When NiIrMo2Ge2 [P-4m2, no. 115] is calculated with PBEsol, the wavenumber of the lowest-lying optical phonon at the Brillouin zone centre (negative if imaginary) is 91.35 cm⁻¹.
When Bi3Sn2Cd2Sb [C2, no. 5] is calculated with PET-MAD-S 1.6 (machine-learned potential), the E_f is 0.0 eV per atom.
We ran r2SCAN on Ge at the vanadium position in VTaO5 [P4/nmm, no. 129] (1/4 substitution) and found that its substitution energy is 4.9 eV.
When the (100) surface of VRh2Pt [Ama2] (8.6 Å film) is calculated with r²SCAN+SOC, the density of states within about 0.2 eV of the Fermi energy is 1.044 states/eV per atom.